DFT results

GaAl5N3As3 in P3m1 by DFT-PBEsol → average DOS within approximately ±0.4 eV of the Fermi level 0.112 states/eV per atom
InLiO in P4/mmm, under -1.5% of biaxial strain in the (001) plane (on the ordered crystal's own axes) by DFT-PBEsol → average DOS within approximately ±0.4 eV of the Fermi level 0.163 states/eV per atom